Q: What does r²SCAN ΔSCF on r²SCAN+rVV10 geometries give for a surface Hf atom (bonded to 5 O and N, and to Br of the adsorbate; 1.2 Å below the adsorbate-free surface's top heavy atom) beside reacted HBr (split into Br (on Hf) and H (on O)) on monoclinic HfO2(001) after amination, with bridge-bonded NH2 at 3.8 nm⁻² and bridge-bonded OH at 3.8 nm⁻² (θ = 0.95 nm⁻²) (remark: its lab check passed, but had no case like this; the surface is metastable, as it has a lower form; its calibration, in a metal, may not carry over; other products may be lower; less sure for a transition metal in a compound)?
A: The EB(Hf 4f7/2) (adsorbate-free surface E_vac = 0, calibrated to one experimental line) is 20.60 eV.